monoclinic Pb₂Bi₂Te₅ (space group Cm)
functional: HSE06@PBE
calculated direct gap Eg,dir: 0.443 eV